DFT results

crystal; symmetry; case; theory; substitutional energy [eV]
ZnCoBa2N; P4/mmm; Ga-for-Co substitution (Ga(Co)), 1 of 6 replaced; PET-OMat-S (machine-learned potential); 0.22
CdGaSbTe; R3m; Al substituting for Ga, 1 in 7; DFT-PBEsol; -0.06